Simulation summary

At the SevenNet-l3i5 (machine-learned potential) level, NiZrSi₂ (001) [Cmcm, #63] (9.6 Å film) shows a surface energy per unit area of 1.3 J/m2.
According to hybrid DFT (HSE06), Ni₆Pt₅V (001) [Immm, #71] (11.3 Å film) (remark: doubtful: it includes the strain energy of another functional's geometry) has a surface energy per unit area of 2.0 J/m2.
At the DFT (r2SCAN) level, a (100)-oriented surface of germanium oxide (GeO₂) [Pnma, #62] (7.2 Å film) shows a surface energy per unit area of 1.3 J/m2.
According to DFT (PBEsol), the (101) surface of BaPbCl4 [P4/mmm] (4.1 Å film) has a surface energy per unit area of 0.2 J/m2.